Simulation summary

Crystal  Space group  Method  Remark  Mixing enthalpy with respect to I4mm LaPtGa3 and I4mm LaPtGe3 [meV/atom]
La2Pt2Ga3Ge3  C2  WC  doubtful: it includes the strain energy of another functional's geometry  -25.46